Within LAK on r2SCAN geometries, an O atom (bonded to 2 Ga and 1 Zn; 3.71 Å from the defect) at interstitial H (charge +1; as a hydroxyl; nearest metals Zn at 2.3 Å, Zn at 2.4 Å, Zn at 2.8 Å, Zn at 2.9 Å and In at 2.9 Å) in amorphous In-Ga-Zn oxide (In:Ga:Zn = 1:3:6) (remark: such values missed their lab check; a learned potential made the glass) is found to have a quadrupole coupling C_Q of ¹⁷O of 5.45 MHz.
An In atom (with a share of the trapped electrons; neighbours O at 2.10, 2.18 and 2.26 Å; nearest metal In at 2.85 Å; 2.63 Å from the defect) at interstitial H (charge -1; as a hydroxyl; nearest metals In at 2.6 Å, In at 2.7 Å, In at 2.8 Å, In at 3.5 Å and In at 3.6 Å) in In2O3 in the amorphous state was studied in LAK on r2SCAN geometries (remark: such values missed their lab check, which had only other elements; a learned potential made the glass; the structure isn't a minimum in HSE06; it may ionize in a larger cell; metals trap two of the electrons, and in HSE06 such forms are almost never as stable as charge +1; includes a lasting rearrangement of the glass), where its quadrupole coupling C_Q of ¹¹⁵In equals -306 MHz and its field-gradient asymmetry η equals 0.80.
Within harmonic transition-state theory on r2SCAN+rVV10//rev-vdW-DF2, the surface step Ir(acac)3* → Ir(CH3C(O)CC(CH3)O)(acac)2* + H* on a slab of Ir(211) carrying 4.4 preadsorbed Al atoms per nm² (1.82 nm² cell, acac: acetylacetonate) (remark: the same calculation in rev-vdW-DF2 missed its lab check on clean surfaces' barriers; may be too fast, as any rise to the separated fragments isn't counted) is found to have a log10 of the forward rate constant in s⁻¹ (200 °C) of 11.9, a log10 of the forward rate constant in s⁻¹ (300 °C) of 12.3, a log10 of the forward rate constant in s⁻¹ (400 °C) of 12.6 and a log10 of the reaction probability per collision from the gas (300 °C) of 0.0.
C on O's site in HfO2 (Pca21) (on the O site with 4 Hf neighbours at a mean 2.18 Å, net spin 0 μB at charge +6 and 1 μB at charge +5, in a metastable form at charge +6) was studied in DFT-r2SCAN (remark: it has rearranged away from the named sites; one charge is never the lowest (negative U); an unsure charge correction; a lower structure may be missing), where its mass-weighted displacement ΔQ between the charge states (+6/+5) equals 3.17 amu^½ Å and its largest displacement of an atom between the charge states (+6/+5) equals 0.29 Å.
The etch step CH3F(g) → CH3 (on 1 O) + F (on 1 Al), with the surface's O-Al and O-Al formed, and O-Al parted (CH3F breaking its C-F bond) on unterminated a-Al2O3 slab (A_cell = 1.11 nm²) was studied in transition-state theory on rev-vdW-DF2//r2SCAN+rVV10 (remark: not checked against measurements; one patch of a glass that a learned potential made), where its log10 of the rate of crossing the barrier in s⁻¹ (from the gas at 1 Torr, per free site, 250 °C) equals 0.7, its log10 of the rate of crossing the barrier in s⁻¹ (from the gas at 1 Torr, per free site, 600 °C) equals 1.5, its log10 of the rate constant of crossing the barrier in s⁻¹ (from the adsorbed state, 25 °C) equals -2.5, its log10 of the rate constant of crossing the barrier in s⁻¹ (from the adsorbed state, 250 °C) equals 3.9 and its log10 of the rate constant of crossing the barrier in s⁻¹ (from the adsorbed state, 600 °C) equals 7.3.
Within r2SCAN with HSE06 band edges, nickel on the titanium site in TiZrPb2O6 (R3m, #160) (remark: a charge may not be stable; the carriers may be the host's own; this method missed its lab check) is found to have a lowest stable charge of -4 e.
Within LAK on r2SCAN geometries, an O atom (bonded to 3 Ga; 2.82 Å from the defect) at interstitial H (charge -1; as a hydroxyl; nearest metals Ga at 2.5 Å, Ga at 2.5 Å, Ga at 2.6 Å, Ga at 2.6 Å and Ga at 2.9 Å) in a-InGaO (In:Ga = 1:5) (remark: such values missed their lab check; a learned potential made the glass; metals trap two of the electrons, and in HSE06 such forms are almost never as stable as charge +1; includes a lasting rearrangement of the glass) is found to have a quadrupole coupling C_Q of ¹⁷O of 5.27 MHz.
Within RPBE//rev-vdW-DF2, the reaction Cu(P(CH3)3)(Cp)* → Cu(P(CH3)3)* + (Cp)* on Al-terminated θ-CuAl2(001) precovered with 6.0 C2H5 per nm² (slab cell with a surface area of 1.83 nm²) (remark: the surface itself rearranges; it may split as it lands; the saddle has no imaginary mode on a rigid slab; the layer rearranges into a higher form than its reference, and a lower one may exist; the search may have missed a lower arrangement of the layer; getting through the layer probably has a higher barrier; the reactant is unbound in this method, so this means little) is found to have an activation barrier from the adsorbed reactant of 4.36 eV.
The etch step (*Si)Ge(OH)3 + H2O(g) + H2O(g) → *SiH + Ge(OH)4(g) + H2O(g) (H2O breaking the last Ge-Si back bond, with a second H2O as the proton's relay; once the site has reacted with 2 H2O) on H-terminated Si0.5Ge0.5(100)-(2×1) with one H per dimer atom (initial d(Ge-O) = 1.78, 1.79, 1.80 Å and d(Ge-Si) = 2.40 Å at the reacting Ge, 2.40 Å bond broken, cell area 1.22 nm²) was studied in HSE06-D3(BJ)//r2SCAN+rVV10 (remark: its k-points omit Γ, so the gap may be too wide; one random arrangement of the alloy), where its calculated gap of the thin slab with its surface states (before the step) equals 2.22 eV, its highest occupied level of the slab (before the step, relative to vacuum) equals -5.25 eV and its lowest unoccupied level of the slab (before the step, relative to vacuum) equals -3.03 eV.
Calcium diffusion via vacancies in MoN (Pnma, #62) (substituting for Mo, with an Mo vacancy partner, cell setting b < c < a) was studied in PBEsol on r2SCAN geometries (remark: not checked against measurements; the perfect host can distort, which makes this less sure; a structure wasn't relaxed in its final electronic state; activation energies built on it missed their lab check), where its migration barrier (along [010]) equals 3.30 eV, its upper bound on the migration barrier (within the (100) plane) equals 3.61 eV, its upper bound on the migration barrier (in all three dimensions) equals 3.77 eV and its top of the highest hop in which the guest moves (above the lowest guest-vacancy pair) equals 0.77 eV.
Within rev-vdW-DF2, Ga on one N site 2.1 Å below the TiN(100) surface (remark: run without spin, though it may be magnetic) is found to have a height of Ga above the clean surface's top atoms of -1.93 Å, a displacement of Ga from the lattice site of 0.21 Å, a distance from Ga to the nearest Ti of 2.28 Å, a Bader charge of Ga of -0.90 e and a largest displacement of a host atom of 0.52 Å.
Within DFT-r2SCAN, the Al-H pair (Al on Rh's site and interstitial H) in Rh (Fm-3m) (108-site supercell) is found to have a Al-H distance (in the most stable configuration found) of 3.30 Å.
the reaction CH3CH2I* → CH2CH2I* + H* on Mo(110) precovered with 10.7 F per nm² (1.12 nm² cell) was studied in harmonic transition-state theory on rev-vdW-DF2 (remark: this method missed its lab check on clean surfaces' barriers; the layer rearranges into a higher form than its reference, and a lower one may exist; an adsorbed state may be short-lived; the layer has a lower arrangement that the search missed; the barrier may be too high, as the path starts above the reactants' lowest state), where its log10 of the backward rate constant in s⁻¹ (300 °C, per site at unit coverages) equals 4.5.
Within harmonic transition-state theory on optB88-vdW//rev-vdW-DF2, the reaction Ta(CH3OH)(CH3O)(NH2)* → Ta(CH3O)(NH2)* + CH3OH* on N-terminated ε-TaN(10-11) (remark: the same calculation in rev-vdW-DF2 missed its lab check on barriers) is found to have a log10 of the forward rate constant in s⁻¹ (200 °C) of 7.8, a log10 of the forward rate constant in s⁻¹ (300 °C) of 9.0, a log10 of the forward rate constant in s⁻¹ (400 °C) of 9.8 and a log10 of the backward rate constant in s⁻¹ (300 °C, per site at unit coverages) of 4.8.
Within HSE06-D3(BJ)//r2SCAN+rVV10, the reaction Zr* + NMe3(g) → Zr(NMe3)* at a top Zr atom (originally bonded to 6 F) on β-ZrF4(100) (1.54 nm² cell) (remark: not checked against measurements) is found to have a reaction energy of the ligand's uptake of -1.63 eV.
Within r2SCAN molecular dynamics, one impact of a neutral 50 eV Ar atom on clean W(110) surface (impact at 30° to the surface normal on a slab at 0 K, incoming line at perpendicular distances of 1.73 and 0.96 Å from two uppermost W atoms, depth positive below the highest host atom and negative above) (remark: one trajectory, not a mean) is found to have a depth of the projectile (at 26.8 fs) of -0.90 Å, a depth of the projectile (at 29.2 fs) of -0.73 Å, a depth of the projectile (at 43 fs) of -0.92 Å, a depth of the projectile (at 57.1 fs) of -1.90 Å, a depth of the projectile (at 77 fs) of -3.53 Å and a depth of the projectile (at 90.1 fs) of -4.62 Å.
A complex of calcium on the aluminum site and gallium on the aluminum site in 2H-AlN (charge +1, spin 1, about C1 symmetry, nucleus: Al with 4 N at 1.85 to 1.93 Å, 1.93 Å from the atom with the most spin) was studied in DFT-HSE06 (remark: the isotropic part lacks core polarization), where its isotropic ²⁷Al hyperfine coupling a equals -11.4 MHz and its axial ²⁷Al hyperfine coupling b (A∥ = a + 2b) equals 0.47 MHz.
an isolated Nb adatom on the clean (010) surface of NiSi (space group Pnma, shortest axis b) (adsorbate–surface reactions permitted) was studied in r2SCAN+rVV10 (remark: this method missed its lab check; may include a change of the surface itself; it reacts with the surface, and a lower structure may well be missing; the thin slab distorts; the surface is metastable, as it has a lower form), where its binding energy against the free atom (positive if bound) equals 6.59 eV.
Re on Si's site in RuSi (Pm-3m) (rich limits set by the pure elements or spontaneous vacancies, ignoring other compounds) was studied in optB86b-vdW on r2SCAN geometries (remark: not checked against measurements; may not be converged with the cell's size), where its solution energy (Ru-rich, Re from bulk Re) equals 2.96 eV and its solution energy (Si-rich, Re from bulk Re) equals 3.56 eV.
Within DFT-HSE06, a complex of fluorine on the oxygen site and lithium on the gallium site in β-Ga2O3 (charge +2, spin 3/2, on the Ga site with 4 O at a mean 1.84 Å and the O site with 4 Ga at a mean 2.01 Å, about Cs symmetry, nucleus: Ga with 6 O at 1.93 to 2.06 Å, 4.4 Å from the atom with the most spin, mean of 2 alike) (remark: the ground state is unsure; the isotropic part lacks core polarization) is found to have a principal ⁶⁹Ga hyperfine value (smallest in size) of -18.1 MHz, a principal ⁶⁹Ga hyperfine value (middle in size) of -18.5 MHz and a principal ⁶⁹Ga hyperfine value (largest in size) of -18.9 MHz.
The reaction O-Zr(C5H5)(OH)2* + H2O → O-Zr(OH)3* + CpH (co-reactant's ligand exchange; following O-H* + ZrCp(NMe2)3 → O-Zr(C5H5)(NMe2)2* + HNMe2 and then O-Zr(C5H5)(NMe2)2* + H2O → O-Zr(C5H5)(NMe2)(OH)* + HNMe2 and then O-Zr(C5H5)(NMe2)(OH)* + H2O → O-Zr(C5H5)(OH)2* + HNMe2; the grafted Zr is bonded to one O of the surface) on (101) surface of α-cristobalite SiO2 with 4.9 Q³ silanols per nm² (A_cell = 1.63 nm²) was studied in transition-state theory on HSE06-D3(BJ)//r2SCAN+rVV10 (remark: r2SCAN+rVV10 missed its lab check on barriers; a higher saddle may lie on the way; a lower path may exist), where its log10 of the rate constant of crossing the barrier in s⁻¹ (from the adsorbed state, 300 °C) equals 3.9 and its log10 of the rate constant of crossing the barrier in s⁻¹ (from the adsorbed state, 400 °C) equals 5.3.
A Ga atom (with a share of the trapped electrons; neighbours O at 1.86, 1.91 and 1.95 Å; nearest metal Ga at 2.54 Å; 1.65 Å from the defect) at an O vacancy holding one H (charge -1; as H on metal; the missing O was bonded to 1 In and 2 Ga; nearest metals Ga at 1.7 Å, Ga at 1.8 Å, In at 2.4 Å, Zn at 2.8 Å and Zn at 3.2 Å) in InGaZnO4 in the amorphous state was studied in r2SCAN ΔSCF (remark: not checked against measurements; a learned potential made the glass; metals trap two of the electrons, and in HSE06 such forms are almost never as stable as charge +1; without the cell's charged background, about 0.2 eV higher per unit of positive charge), where its core-level Ga 2p binding-energy shift (relative to its element's mean in the defect-free film) equals -0.70 eV.
Within HISS, substitutional silicon (Si_Hf) with additional hydrogen near the a-HfO2/a-InGaZnO4 heterointerface (2.6 Å into the a-HfO2 from interface 1) (remark: one site in one model; includes a wider rearrangement of the stack; not checked against measurements) is found to have a binding energy (positive if bound) relative to a free H atom (Fermi level at the VBM of amorphous InGaZnO4) of 6.07 eV and a binding energy (positive if bound) relative to a free H atom (Fermi level at mid-gap of amorphous InGaZnO4) of 4.29 eV.
Rhodium on the hafnium site in ZrHfO4 (Pc, #7) (polar orthorhombic phase, Hf and Zr in alternate (001) planes, charge 0, spin 1/2, about C1 symmetry, nucleus: Zr with 7 O at 2.08 to 2.30 Å, 3.65 Å from the atom with the most spin) was studied in r2SCAN on HSE06 geometries (remark: hardly checked against measurements for such a metal; the isotropic part lacks core polarization; in a test radical the isotropic part was over 25% off the all-electron value), where its axial ⁹¹Zr hyperfine coupling b (A∥ = a + 2b) equals -1.68 MHz.